We ran GGA-PBEsol on Hf₃ZrCN₃ (No. 71) (remark: without LO-TO splitting) and found that its highest Γ-point phonon frequency is 615 cm⁻¹.
When LaAgIn₅ (No. 123) is calculated with GGA-PBEsol (remark: without LO-TO splitting), the highest Γ-point phonon frequency is 159 cm⁻¹.
When Nb5Ga (P2/m) (+1.5% uniaxial strain along [100]) is calculated with MACE-MPA-0 (machine-learned potential) (remark: without LO-TO splitting), the highest Γ-point phonon frequency is 224 cm⁻¹.
We ran r2SCAN+D3(BJ) on AcAgOSe (No. 129) ((110) plane strained biaxially by +1.5%) (remark: without LO-TO splitting) and found that its highest Γ-point phonon frequency is 426 cm⁻¹.